hydroxylated monoclinic ZrO₂(1̄11) slab carrying 2.3 terminal OH groups, 2.3 bridging OH groups and 2.3 H₂O molecules per square nanometer, band of the scissor of OH2 bonded to Zr (3 modes per cell), simulation cell of 1.3 nm²; rev-vdW-DF2 (remark: such values missed their lab check in r2SCAN+rVV10); intensity-weighted mean harmonic frequency: 1618 cm^-1
polar orthorhombic (Pca21) Hf0.25Zr0.75O2 with uncompensated vacancies on 3.12% of the O sites, stress-free, one quasi-random Zr24Hf8O62 cell, uniform polarization reversal through the tetragonal structure; r2SCAN+rVV10 (remark: not checked against measurements); polarisation switching barrier: 52.6 meV per formula unit; energy of the switched state referenced to the as-built state, dopants staying on the same sites: 0.9 meV per formula unit; half of the polarisation reversal 2P_s along the c-axis: 55.6 μC/cm2
polar Pca2₁ ZrO₂ containing Ba on 3.12% of cation sites together with compensating O-site vacancies on 1.56% of O sites, film orientation (111), biaxial strain -3%, one Zr₃₁BaO₆₃ SQS, switching path: uniform, via Pbcm, oxygen through the cation planes; r2SCAN+rVV10 (remark: this method missed its lab check; real films switch at far lower fields); intrinsic coercive field for forward switching, from the steepest slope of the energy path: 12.4 MV/cm; intrinsic coercive field for backward switching, from the steepest slope of the energy path: 14.4 MV/cm
HfO₂ in the tetragonal P42/nmc phase, film constrained in plane to the (101) net of the polar phase, biaxially strained by -1%, in its own energetically favored orientation; PBEsol (remark: not checked against measurements); tr(ε∞)/3: 5.18
amorphous In-Ga-Zn oxide (In:Ga:Zn = 4:2:3), O atom (bonded to 2 In and 1 Ga; 3.62 Å from the defect) at interstitial H (charge +1; as a hydroxyl; nearest metals Zn at 2.2 Å, Zn at 2.6 Å, In at 2.6 Å, In at 2.7 Å and In at 2.8 Å); r2SCAN (remark: such values missed their lab check; a learned potential made the glass); ¹⁷O quadrupolar coupling constant C_Q: 6.01 MHz; asymmetry ηQ of the quadrupole coupling tensor: 0.40
BaGe₃ (space group #194), cell and coordinates from the r²SCAN meta-GGA; HSE06; average carrier speed at the Fermi level: 12.6 ×10⁵ m/s
2H-WSe2 (space group P63/mmc), Ga on W's site; DD-RSH-CAM (remark: this method missed its lab check on levels); zero-phonon line for electron capture in charge state 0: 0.95 eV; structural relaxation energy after a defect of charge 0 captures an electron: 0.07 eV; photoluminescence peak energy for radiative recombination of a conduction-band electron with the defect in charge state 0: 0.88 eV; PL FWHM (300 K, electron capture, initial charge 0): 0.14 eV
Cu (space group Fm-3m), S on Cu's site at the 1/2⟨110⟩ 60° dislocation, Burgers vector 1/2⟨110⟩, line along ⟨110⟩, glide plane (111), one defect per 7.6 Å of line; PBEsol; S nearest-neighbour distance in bulk: 2.54 Å; q_Löwdin(S), bulk: -0.67 e
the aqueous cleavage of the W-O bond of WO2(OH)-OWO2OH (a cluster model of WO3) by HF2⁻ with NH4⁺, 3 further explicit waters, etchant at 1 mol/L, its parts already together, a path on which the metal first binds the new group; ωB97M-V/SMD//B3LYP-D4 (remark: this method missed its lab check; includes the metal's uptake of water; the metal may hold too few waters; forms with a further bridge, which can be much lower, were left out); electronic energy change from the isolated reactants to the product complex: -111.0 kJ/mol
Ti₂N (dititanium nitride) (space group #136), Cuᵢ migration; r2SCAN; local magnetic moment on Cu in the transition state: 0.0 μB; saddle-point relaxation volume: 10.6 Å3; shortest Cu–Ti separation in the transition-state geometry: 2.19 Å; shortest Cu–N separation in the transition-state geometry: 2.49 Å
amorphous InGaZnO₄, O atom (bonded to 1 In, 1 Ga and 1 Zn; 3.73 Å from the defect) at interstitial H (charge +1; as a hydroxyl; nearest metals Ga at 2.4 Å, Zn at 2.5 Å, Zn at 2.7 Å, Zn at 2.8 Å and Ga at 2.9 Å); r2SCAN (remark: such values missed their lab check; a learned potential made the glass; includes a lasting rearrangement of the glass); ¹⁷O quadrupolar coupling constant C_Q: 5.63 MHz; asymmetry ηQ of the quadrupole coupling tensor: 0.62
the gas-phase dissociative electron attachment e⁻ + RuOBr4 → RuOBr3 + Br⁻; r2SCAN-D4//ωB97X-D3(BJ) (remark: not checked against measurements); 0 K thermochemical limit for the reaction: -2.03 eV
amorphous Al₂O₃ with 7.2 OH/nm², reaction [C2H3O2]* + Mo(PhEt)2 → [C2H3O2]Mo(PhEt)* + PhEt (Mo(PhEt)2 = bis(ethylbenzene)molybdenum) at a full inhibitor layer of acetic acid (bound by AcOH + OH* → C2H3O2* + H2O; 5.4 per nm²), less one molecule per cell,, A = 1.11 nm², P = 10 Pa; transition-state theory on optB88-vdW//r2SCAN+rVV10 (remark: not checked against measurements; a higher saddle may lie on the way; an unconfirmed saddle; one patch of a glass that a learned potential made; the reference layer relaxed to a lower form; the slab has a lower form; with estimated vibrations); Arrhenius activation energy of the reaction from the adsorbed state at 250 °C: 1.43 eV; log10(k/s⁻¹) from the adsorbed state at 250 °C: -0.6; log10 of the fraction of impinging molecules that react at 250 °C: -11.4
AlN (aluminium nitride) (space group #186), PKA on the Al sublattice, hexagonal wurtzite lattice, struck atom bound to 4 nitrogen atoms, cell of 192 atoms at 0 K, knocked towards one of them at roughly 3° to the bond line, 3° from heading straight for a bonded atom and 108° from the hexagonal axis, initial line of flight missing the nitrogen atom 1.9 Å ahead by 0.1 Å; r2SCAN molecular dynamics; max. PKA displacement (E_PKA = 11.9 eV): 0.77 Å; max. PKA displacement (E_PKA = 14.3 eV): 0.83 Å; max. PKA displacement (E_PKA = 17.2 eV): 0.89 Å; max. PKA displacement (E_PKA = 18.8 eV): 0.92 Å; max. PKA displacement (E_PKA = 20.6 eV): 0.96 Å
amorphous oxide with a metal composition of In:Ga:Zn = 1:1:4, O atom (bonded to 1 In, 1 Ga and 2 Zn; 2.85 Å from the defect) at interstitial H (charge +1; as a hydroxyl; nearest metals Zn at 2.3 Å, Ga at 2.4 Å, Ga at 2.7 Å, Zn at 2.8 Å and Zn at 3.2 Å); r2SCAN (remark: not checked against measurements; a learned potential made the glass; includes a lasting rearrangement of the glass; without the cell's charged background, about 0.2 eV higher per unit of positive charge; with the core hole its sign may differ); initial-state O 1s binding energy relative to the average for oxygen in the defect-free film: -0.26 eV; initial-state contribution to the O 1s binding energy shift, referenced to the same atom with no defect present: -0.30 eV
the gas-phase reaction SiMe3(vinyl) → SiHMe3 + C2H2; PBE0-D3(BJ) (remark: not checked against measurements); 298 K reaction enthalpy: 200.8 kJ/mol; ΔrS(298 K, 1 bar): 137 J/(mol K)